With PET-OMAD-S (machine-learned potential), we obtain for InGaP₂ (P3m1) a K0 of 69 GPa.

Experiment gives HfO2 (PbCl2 type, Pnma) a bulk modulus of 340 GPa. Calculations on t-hafnium oxide with r2SCAN yield a K0 of 209 GPa.

Calculations on MoSTe (P6₃mc) with r2SCAN+D3(BJ)-ATM+SOC yield a K0 of 49 GPa.

Calculations on YSiGeNbO₈ (I4̄m2) with SevenNet-l3i5 (machine-learned potential) yield a K0 of 195 GPa.

Calculations on Cu₂Mn₂AsSb (P4mm) with PET-OMat-S (machine-learned potential) (remark: not the ground state) yield a K0 of 106 GPa.

With PET-OMat-S (machine-learned potential), we obtain for Hf₂ZrCN₂ (C2) (C2 order) a K0 of 239 GPa.

With SevenNet-l3i5 (machine-learned potential), we obtain for NaLiTa₂O₆ (R3) a K0 of 104 GPa.

With SevenNet-l3i5 (machine-learned potential), we obtain for SrZn₂Ga₂ (P4/nmm) a K0 of 50 GPa.

With r2SCAN+rVV10, we obtain for H2FeO2 (P-3m1) a K0 of 62 GPa.

With PBE, we obtain for Ag3Ni (Pm-3m) a K0 of 113 GPa.

Calculations on KMgAs (P6₃mc) with PBEsol yield a K0 of 25 GPa.

With LDA, we obtain for Sc₂Ge₂S₅ (P3̄m1) a K0 of 54 GPa.